First-principles data

## SrSc2F8 [C2/m], interstitial F, in the growth that favours it most
r2SCAN with HSE06 band edges results
formation energy ΔE_f with the Fermi level at the center of the bandgap: 0.82 eV

## Ta₆MoPt (114) [I4/mmm], top layer Ta₆MoPt, then Ta₆MoPt
r2SCAN meta-GGA results
surface energy: 2.68 J m⁻²

## Ga3Al2P3S3 [Pmm2], Cr on Ga's site, site 2h at 0.5 0.17 0.49, in the growth that favours it most
r2SCAN with HSE06 band edges results
defect formation energy ΔH_D,q (q = +1, E_F = E_V): 0.86 eV
defect formation energy ΔH_D,q (q = 0, E_F = E_V): 1.29 eV
defect formation energy ΔH_D,q (q = -1, E_F = E_V): 2.77 eV
defect formation energy ΔH_D,q (q = -2, E_F = E_V): 5.07 eV

## 6H-Ba₄Ta₂O₉ [P6₃/m], V_O, 6h site at (0.47, 0.05, 0.25)
r2SCAN with HSE06 band edges results
remark: From another starting structure this defect rearranged the whole cell, so a lower form exists, its energies are upper limits, and its levels may be wrong
PL band width W(300 K) for hole capture by the +1 state: 0.66 eV

## Y2Zr3Zn2 [R3m], (10-11) surface, ending in Zn over Y
r2SCAN meta-GGA results
E_vac − E_F: 3.36 eV

## clinopyroxene zinc metasilicate [C2/c], V_Zn, atomic position 4e: 0, 0.77, 0.25
r2SCAN with HSE06 band edges results
(1-/2-) CTL above the VBM: 2.29 eV
(1-/2-) CTL below the CBM: 3.25 eV

## aluminum oxide (Al₂O₃) [R3̄c], interstitial C diffusion, corundum, charge state -2
r2SCAN meta-GGA results
migration barrier in all three dimensions: 2.14 eV

## zinc-blende InP [F-43m], Ru on In's site
r2SCAN+rVV10 with HSE06 band edges results
E_ZPL (hole capture, initial charge 0): 0.79 eV
relaxation energy E_rel (hole capture, initial charge 0): 0.17 eV
mean energy of the phonons coupled to hole capture by a centre of charge 0: 26 meV
Huang–Rhys factor (lower bound) for hole capture in the 0 charge state: 6.5
classical activation barrier to radiationless hole capture at a centre of charge 0: 0.55 eV
vertical emission energy for radiative hole capture by the 0 state: 0.61 eV

## Ba₂Cu(BO₃)₂ (100) [C2/m], top layer Ba, then O
r2SCAN meta-GGA results
outward relaxation of surface Ba atoms relative to the slab center: -0.24 Å

## Sr₃B₂S₆ (110) [C2/c], top layer Sr, then S
r2SCAN meta-GGA results
isotropic part of the surface stress tensor (positive for tension): 0.4 N/m

## InGaZnO4 [P2/m], Al on Ga's site next to N on O's site, an ordered alloy
PBE0 results
(2+/0) CTL above the VBM: 1.48 eV
(0/1-) CTL above the VBM: 2.63 eV

## ordered Si₀.₅Ge₀.₅ [F4̄3m], interstitial Mg diffusion, ordered zinc-blende, charge state +2
HSE06 hybrid DFT results
migration barrier in all three dimensions: 0.94 eV

## epsilon-Cu3Sn [Pmmn], dilute Si solute
r2SCAN meta-GGA results
remark: it replaces Sn; with a chemical potential of 0.0 eV for the replaced atom
impurity solution energy relative to its pure element: -0.04 eV

## YAlS₃ (121) [Pnma], top layer S (out of 3 S), then 2 S (out of 3 S) and S
r2SCAN meta-GGA results
surface energy: 0.62 J m⁻²

## LiSrSb (101) [Pnma], top layer Li, then Sb
r2SCAN+rVV10 results
surface energy: 0.82 J m⁻²

## Mg₃VO₄ (101̄) [P2/c], top layer Mg₃VO₄, then Mg₃VO₄, from the bulk band edges
r2SCAN+U results
ionization potential (IP): 2.50 eV